amorphous InGaZnO₄ generated with a cooling rate of 3 K/ps, O atom (bonded to 2 Ga and 1 Zn; 3.73 Å from the defect) at interstitial H (charge -1; as a hydroxyl; nearest metals Ga at 2.4 Å, In at 2.4 Å, Zn at 2.4 Å, In at 2.7 Å and Ga at 3.4 Å) / r²SCAN (remark: not checked against measurements; a learned potential made the glass; metals trap two of the electrons, and in HSE06 such forms are almost never as stable as charge +1; includes a lasting rearrangement of the glass; without the cell's charged background, about 0.2 eV higher per unit of positive charge; with the core hole its sign may differ) / initial-state O 1s binding energy relative to the average for oxygen in the defect-free film -0.03 eV / defect-induced initial-state shift in the O 1s binding energy of the same atom -0.26 eV